First-principles data

Crystal & Case & Theory & Remark & Result \\
\hline
Ru(0001) surface with a monolayer of hydrogen adsorbed at fcc hollow sites & surface Ru atom (bonded to 2 H and 9 Ru, and to Sn of the adsorbate; 0.1 Å above the adsorbate-free surface's top heavy atom) beside reacted Sn(NMe2)4 (split into C6H18N3Sn (on Ru) and C2H7N (with H from the slab, with no bond to the surface)), at a coverage of 0.99/nm² & RPBE ΔSCF on r2SCAN+rVV10 geometries & its lab check passed, but had no case like this; other products may be lower & Ru 3d5/2 core-electron binding energy (CEBE) from EF on a scale anchored to one measured line 279.80 eV; XPS chemical shift of Ru 3d5/2 from the substrate component -0.20 eV \\
clean RuAl(110) & surface Ru atom (bonded to H, 6 Al and 4 Ru, and to Si of the adsorbate; 0.1 Å above the adsorbate-free surface's top heavy atom; one of 2 alike) beside reacted SiH3 (split into SiH (on Ru) and 2 × H (on Ru)), at a coverage of 1.00/nm² & PBEsol ΔSCF on r2SCAN+rVV10 geometries & its lab check passed, but had no case like this; its calibration, in a metal, may not carry over; other products may be lower & Ru 3d5/2 core-electron binding energy (CEBE) from EF on a scale anchored to one measured line 279.02 eV \\